DFT results

In the lab, bulk TiO2 (anatase, I41/amd) shows a smallest direct gap of 3.5 eV. HSE06 hybrid DFT gives the (001) facet of titanium(IV) oxide-II (Pbcn) (9.8 Å thin film) a calculated direct band gap of 4.037 eV. PET-MAD-S 1.6 (machine-learned potential) predicts that ordered AlP0.75As0.25 (R3m) has an atomic volume of 21.1 Å³/atom. GGA-PBEsol predicts that the (001) facet of Co1 P1 W1 (Pnma) (13.4 Å thin film) has a surface energy γ of 2.83 J m-2. Measurements on Cu (Fm-3m) find a mean surface energy of 1.7 J/m² (solid-vapor). PBE+D3 gives the (0001) facet of 4H-copper (P6_3/mmc) (10.5 Å thin film) (remark: doubtful: it includes the strain energy of another functional's geometry) a surface energy γ of 2.15 J m-2. GGA-PBEsol predicts that C2 Si1 W1 (P3m1) has an electronic DOS in a window of about ±0.4 eV centered on the Fermi energy of 0.349 states/eV per atom. HSE06@PBE predicts that ordered Ge0.4Si0.6 (C2/m) has a calculated electronic band gap of 1.04 eV. r²SCAN+rVV10 gives C5 Nb2 Si3 (Imm2) an electronic DOS in a window of about ±0.4 eV centered on the Fermi energy of 0.472 states/eV per atom. r²SCAN+D3(BJ)-ATM predicts that an atomically thin sheet of ordered Hf0.5Zr0.5S2 (P2/m) (1 layer thick) has a cleaving energy of 0.26 J m-2. r²SCAN+rVV10 predicts that an atomically thin sheet of Br2 Ge1 I2 Sn1 (P2/m) (2 ML) has a cleaving energy of 0.20 J m-2. optB88-vdW predicts that the (100) surface of PbCd4Se5 (Imm2) (4.4 Å film) (remark: doubtful: it includes the strain energy of another functional's geometry) has a surface energy γ of 0.33 J m-2. PET-MAD-S 1.6 (machine-learned potential) gives a neutral Pb vacancy defect in Pb1 Sn1 (F-43m) (32-site supercell, μ_Pb at the Pb-rich limit) a ΔEf of 1.58 eV. DFT-LDA gives As1 Br1 Zn2 (R3m) an atomic volume of 23.5 Å³/atom. PET-MAD-S 1.6 (machine-learned potential) predicts that the (001) facet of B1 aluminium arsenide (7.9 Å thin film) has a surface energy γ of 0.52 J m-2. TPSS gives a neutral Mg interstitial in Cd3MgSe4 (R-3m) (32-atom cell, from the pure elements) (remark: doubtful: it includes the strain energy of another functional's geometry) a ΔEf of 0.36 eV. WC predicts that a slab model of the (100) surface of Al1 Cu1 (with a thickness of about 11 Å) has a calculated electronic band gap of 0.00 eV. WC gives a neutral As vacancy (next to 4 In) in In2AlAs3 (I-4m2) (30-atom cell, from the pure elements) (remark: doubtful: it includes the strain energy of another functional's geometry) a ΔEf of 2.15 eV. GGA-PBEsol gives the (11-20) facet of Cu2 La1 (P6/mmm) (8.5 Å thin film) a surface energy γ of 1.31 J m-2. GGA-PBEsol predicts that Hf1 O4 Sn1 (Cmmm) has a unit-cell parameter a of 6.774 angstrom, a lattice parameter b of 6.825 angstrom, a unit-cell edge length c of 3.195 angstrom, a theoretical density of 8.122 g/cm3, an average nearest-neighbor distance ⟨dNN⟩ of 2.073 angstrom and an avg. distance from Sn to its 6 NNs of 2.078 angstrom. In the lab, Cs2GeF6 (Fm-3m) shows a density of 4.1 g/cm³ (I1_1) and a = 9.01 Å (K2PtCl6 type (J1_1)). GGA-PBE predicts that caesium hexafluorogermanate (Fm-3m) has a theoretical density of 3.885 g/cm3, an average nearest-neighbor distance ⟨dNN⟩ of 2.160 angstrom, a unit-cell parameter a of 9.179 angstrom and an avg. distance from Cs to its 12 NNs of 3.277 angstrom. GGA-PBEsol predicts that the (11-20) facet of Al1 B1 N2 (P3m1) (8.6 Å thin film) has a calculated direct band gap of 2.706 eV. PBE+D3(BJ) gives Bi2 S3 Sb2 Se3 (Cm) a unit-cell parameter a of 6.954 angstrom, a lattice parameter b of 4.015 angstrom and a unit-cell edge length c of 18.68 angstrom. GGA-PBE gives a sheet of Sn3Ge3H2 (with Br for the outermost H) an E_vac − EF of 5.32 eV. r²SCAN+D3(BJ) gives Al1 As2 Ga1 In1 Sb1 (C2) (remark: doubtful: it includes the strain energy of another functional's geometry) an energy relative to the composition-weighted average of InAl2SbAs2 and InGa2SbAs2 in their Imm2 forms of 2.079 meV atom⁻¹. As measured, SiO2 (phase not stated) has a band gap of 9.0 eV (indirect). LAK gives coesite (silicon(IV) oxide) a calculated max. energy gap near EF of 6.588 eV and a calculated HOMO-LUMO gap of 6.588 eV.